Simulation summary

C2/m Al2O3(100) on Pnma SrRuO3(010)
functional: r2SCAN+rVV10
remark: this method missed its lab check
bulk static dielectric constant of the film material along the film normal: 8.03
bulk high-frequency dielectric constant of the film material along the film normal: 3.01

P3121 GeO2(10-10) on Fm-3m Pt(111)
functional: r2SCAN+rVV10
remark: this method missed its lab check
bulk static dielectric constant of the film material along the film normal: 6.02
bulk high-frequency dielectric constant of the film material along the film normal: 2.99

cubic Y$_2$O$_3$(110) on top of body-centered cubic W(110)
functional: r2SCAN+rVV10
remark: this method missed its lab check
bulk static dielectric constant of the film material along the film normal: 12.5
bulk high-frequency dielectric constant of the film material along the film normal: 3.78

R-3c LaAlO3(10-14), distorted by relaxation, on Im-3m W(110)
functional: r2SCAN+rVV10
remark: this method missed its lab check
bulk static dielectric constant of the film material along the film normal: 26.4
bulk high-frequency dielectric constant of the film material along the film normal: 4.42

monoclinic La$_2$Si$_2$O$_7$(001) on top of face-centered cubic Al(100)
functional: r2SCAN+rVV10
remark: this method missed its lab check
bulk static dielectric constant of the film material along the film normal: 10.7
bulk high-frequency dielectric constant of the film material along the film normal: 3.27

tetragonal LaOCl(001) on top of tetragonal WSi$_2$(101)
functional: r2SCAN+rVV10
remark: this method missed its lab check
bulk static dielectric constant of the film material along the film normal: 10.5
bulk high-frequency dielectric constant of the film material along the film normal: 3.95

cubic SrF$_2$(111) on top of 1L-InSe
functional: r2SCAN+rVV10
remark: this method missed its lab check
bulk static dielectric constant of the film material along the film normal: 6.49
bulk high-frequency dielectric constant of the film material along the film normal: 2.18

α-CaF$_2$(110) on top of body-centered cubic W(110)
functional: r2SCAN+rVV10
remark: this method missed its lab check
bulk static dielectric constant of the film material along the film normal: 7.05
bulk high-frequency dielectric constant of the film material along the film normal: 2.20